{"compound": "KRb3Cd4Cl12", "space_group": "Im-3m", "method": "PBE", "remark": "doubtful: the cell and its end members may not have kept one structure", "energy of mixing from RbCdCl3 and KCdCl3 in the Pm-3m structure [meV/atom]": 0.025}